Computed values

According to transition-state theory on ωB97M-V//r²SCAN+rVV10, Si2H6 adsorbed on a-SiO2 with a surface OH coverage of 4.1 per nm² (1.45 nm² periodic slab, gas held at 10 Pa) (remark: not checked against measurements; one patch of a glass that a learned potential made; the slab has a lower form) has a common logarithm of the fraction of sites occupied by the intact molecule at equilibrium at 250 °C, disregarding reactions of -6.6.

According to transition-state theory on rev-vdW-DF2//r²SCAN+rVV10, dichlorobis(cyclopentadienyl)hafnium adsorbed on pristine Ru(0001) (1.01 nm² periodic slab, gas held at 10 Pa) (remark: this method missed its lab check on desorption) has a common logarithm of the fraction of sites occupied by the intact molecule at equilibrium at 250 °C, disregarding reactions of 0.0.

At the transition-state theory on r²SCAN+rVV10 level, PH3 adsorbed on amorphous Al2O3 with 7.2 OH per nm² (1.11 nm² cell, gas at 10 Pa) (remark: not checked against measurements; includes a surface proton's move; one patch of a glass that a learned potential made; the slab has a lower form) shows a common logarithm of the fraction of sites occupied by the intact molecule at equilibrium at 250 °C, disregarding reactions of -6.6.

At the transition-state theory on r²SCAN+rVV10 level, isopropoxodimethylaluminium adsorbed on O-covered TiN(111) (1 ML O in the sites the next N layer would occupy), 1/3 of the O carrying H (0.93 nm² periodic slab, gas held at 10 Pa) (remark: not checked against measurements) shows a common logarithm of the fraction of sites occupied by the intact molecule at equilibrium at 250 °C, disregarding reactions of -7.8.

According to transition-state theory on r²SCAN+rVV10, HfCl4 adsorbed on a full inhibitor layer of HCOOH (bound by HCOOH → CHO2* + ½ H2; 7.4 per nm²) on pristine W(110) (1.48 nm² periodic slab, gas held at 10 Pa) (remark: not checked against measurements; with estimated vibrations) has a common logarithm of the fraction of sites occupied by the intact molecule at equilibrium at 250 °C, disregarding reactions of 0.0.

At the transition-state theory on HSE06-D3(BJ)//r²SCAN+rVV10 level, HfCl4 adsorbed on a full inhibitor layer of ethanethiol (bound by EtSH + OH* → C2H5S* + H2O; 3.3 per nm²), less one molecule per cell, on amorphous HfO2 with 6.7 OH per nm² (1.19 nm² cell, gas at 10 Pa) (remark: not checked against measurements; one patch of a glass that a learned potential made; with estimated vibrations) shows a common logarithm of the fraction of sites occupied by the intact molecule at equilibrium at 250 °C, disregarding reactions of 0.0.

According to transition-state theory on optB88-vdW//r²SCAN+rVV10, (diethylamino)trimethylsilane adsorbed on amorphous Si3N4 with 4.3 NH2 and 4.3 NH per nm² (1.16 nm² cell, gas at 10 Pa) (remark: not checked against measurements; one patch of a glass that a learned potential made; the slab has a lower form) has a common logarithm of the fraction of sites occupied by the intact molecule at equilibrium at 250 °C, disregarding reactions of -5.3.